First-principles data

HSE06-D3(BJ)//r2SCAN+rVV10 predicts that the reaction SiMe2(nOct)(NMe2) → SiMe2(nOct)* + NMe2* (SiMe2(nOct)(NMe2) = (dimethylamino)dimethyl(octyl)silane) on amorphous HfO2 with 6.7 OH/nm² (2.39 nm² cell) (remark: not checked against measurements; one patch of a glass that a learned potential made; other bonds change too) has a reaction energy from the separated reactants to the adsorbed products of -1.31 eV.

r2SCAN+rVV10 gives the reaction AlEt3 → C6H14Al* + H* (by C-H scission; AlEt3 = triethylaluminium) at a full inhibitor layer of aniline (bound by aniline → C6H6N* + ½ H2; 2.7 per nm²) on clean (110) facet of W (1.48 nm² cell) (remark: not checked against measurements; the inhibitors move aside, over an unknown barrier) a reaction energy from the separated reactants to the adsorbed products of -0.96 eV.